Calculations on As on Ga's site next to Ga on As's site in zinc-blende GaAs [F-43m] (charge +1, spin 1/2, about Cs symmetry, nucleus: As with 4 Ga at 2.44 to 2.48 Å, 3.98 Å from the atom with the most spin, mean of 2 alike) with PBEsol on HSE06 geometries (remark: probably depends on the cell's size; sensitive to the k-mesh) yield a quadrupole coupling constant e²qQ/h of ⁷⁵As of 12.6 MHz and a Voronoi spin population of the atom of 0.061 electrons.